Computed values

| Compound | Method | Result |
|---|---|---|
| Sr3Ti2O7(001) (I4/mmm)/CaTiO3(010) (Pnma) stack | r2SCAN+rVV10 with HSE06 band edges | valence-band offset (Sr3Ti2O7 minus CaTiO3) 0.113 eV; conduction-band offset (Sr3Ti2O7 minus CaTiO3) -0.361 eV |
| SrS(100) (Fm-3m)/CdSe(110) (F-43m) stack, coincidence cell 3 | r2SCAN+rVV10 with HSE06 band edges | valence-band offset (SrS minus CdSe) 0.149 eV; conduction-band offset (SrS minus CdSe) 2.17 eV |
| SrO(100) (Fm-3m)/RbAlF4(001) (P4/mbm) stack | r2SCAN+rVV10 with HSE06 band edges | valence-band offset (SrO minus RbAlF4) 3.54 eV; conduction-band offset (SrO minus RbAlF4) -1.34 eV |
| MgSe(100) (Fm-3m)/InGaP2(100) (P-4m2) [zincblende (110)] stack | r2SCAN+rVV10 with HSE06 band edges | valence-band offset (MgSe minus InGaP2) -0.899 eV; conduction-band offset (MgSe minus InGaP2) -0.143 eV |